Computed values

* free-standing (-111) slab of monoclinic (P21/c) ZrO2 with 6 cation layers, 2 Zr replaced by Al in the middle of the film, with 1 O vacancy, per 44 Å² cell, no adsorbates: r²SCAN+rVV10 (remark: not checked against measurements; the doped film is only metastable) site-averaged aluminum effective coordination number 4.65, average Al bond length 1.857 Å, average Bader charge of Al 2.50 e, distance between the two closest Al atoms 3.29 Å, shortest Al–vacancy distance d(Al–V_O) 2.20 Å, mean bond-vector change far from the dopant atoms 0.09 Å